DFT results

Formula, Symmetry, Functional, Result
Li2NiZrO4 (lithium nickel zirconium oxide), "I-4m2, No. 119", r2SCAN+U shifted to the HSE06 gap, long-wavelength refractive index 2.01; electronic contribution to the dielectric constant 4.03; index of refraction at 589 nm 2.05; Δn(λ → ∞) 0.025; 589 nm birefringence 0.021; Abbe number 33
Li2Sr4Si4ON8, "P4/mnc, No. 128", r2SCAN shifted to the HSE06 gap, direct absorption edge (α = 1 μm⁻¹) 4.59 eV; calculated onset–gap separation (E_onset − E_gap) 0.92 eV; direct absorption edge (α = 10 μm⁻¹) 5.41 eV; direct optical absorption coefficient α at λ = 589 nm 0.00 per μm; ideal PCE at 0.5 μm absorber thickness (direct transitions only) 0.0 %